With HISS + one-dimensional multiphonon theory with HSE06 coupling, we obtain for W incorporated on the In sublattice (W(In)) in monoclinic InGaZnO4 (P2/m) (cations ordered, In site, first shell of 6 O with mean distance 2.19 Å, m_tot = 0 μB at q = +3 and 1 μB at q = +2) (remark: near or past the s-wave limit, so it only shows fast capture; such values missed their lab check badly, and real capture can be far faster) a σn(T = 300 K) for direct multiphonon capture of an electron at a defect of charge +3 of 2e-13 cm². With HSE06 on r2SCAN geometries, we obtain for Fe_Si at the extrinsic Frank partial in cubic Si (Fd-3m) (Burgers vector 1/3⟨111⟩, line along ⟨110⟩, fault plane (111), core structure: 5/7 ring, with every atom fourfold, one defect per 15.4 Å of line) (remark: not checked against measurements) a most stable charge state at the dislocation core with the Fermi level at mid-gap of 0.00 e, an equilibrium charge state q in the bulk for EF = E_VBM + Eg/2 of -1 e, a charge transition level ε(+1/0) in the bulk, relative to the VBM of 0.11 eV and a charge transition level ε(0/-1) in the bulk, relative to the VBM of 0.40 eV.